{"compound": "NbPd", "space_group": "P4/mmm", "method": "PET-MAD-S 1.6 (machine-learned potential)", "bulk modulus [GPa]": 188}
{"compound": "Ca₄YSe₅", "space_group": "I4/mmm", "method": "PET-MAD-S 1.6 (machine-learned potential)", "bulk modulus [GPa]": 53}
{"compound": "Ca₂Pd₆Ge₃", "space_group": "P6̄2m", "method": "DFT (PBEsol)", "bulk modulus [GPa]": 108}
{"compound": "RbTl₂F₇", "space_group": "Cmmm", "method": "PET-MAD-S 1.6 (machine-learned potential)", "bulk modulus [GPa]": 59}
{"compound": "BaNi₂Si", "space_group": "R3̄m", "method": "MACE-MPA-0 (machine-learned potential)", "bulk modulus [GPa]": 70}
{"compound": "Li₃MoO₃F₃", "space_group": "R3", "method": "DFT (PBEsol)", "bulk modulus [GPa]": 63}
{"compound": "Ti₄C₃Bi", "space_group": "P6₃/mmc", "method": "HSE06 hybrid DFT", "bulk modulus [GPa]": 161}
{"compound": "TeS", "space_group": "C2", "method": "vdW-DF3-opt1", "remark": "doubtful: it relaxed to a cell whose proportions differ from the given one's by over 8%", "bulk modulus [GPa]": 28}
{"compound": "Ti₂Ta₂Ru₃Cu", "space_group": "R3m", "method": "MACE-MPA-0 (machine-learned potential)", "bulk modulus [GPa]": 187}
{"compound": "HfPtGe", "space_group": "P6̄2m", "method": "PET-OMat-S (machine-learned potential)", "remark": "doubtful: the cell is unstable against strain in DFT", "bulk modulus [GPa]": 165}
{"compound": "Ba₂La₄As₃N₂", "space_group": "I4/mmm", "method": "PET-MAD-S 1.6 (machine-learned potential)", "bulk modulus [GPa]": 63}
{"compound": "Au₄In", "space_group": "I4/m", "method": "PET-OMat-S (machine-learned potential)", "bulk modulus [GPa]": 110}
{"compound": "SrAuAg", "space_group": "P6̄m2", "method": "DFT (PBEsol)", "bulk modulus [GPa]": 52}
{"compound": "ScAl4As3Se3", "space_group": "Pmm2", "method": "DFT (PBEsol)", "bulk modulus [GPa]": 42}
{"compound": "Sc2TaNbO8", "space_group": "P2", "method": "MACE-MPA-0 (machine-learned potential)", "bulk modulus [GPa]": 162}
{"compound": "MgPb₇Se₈", "space_group": "C2/m", "method": "PET-OMat-S (machine-learned potential)", "bulk modulus [GPa]": 43}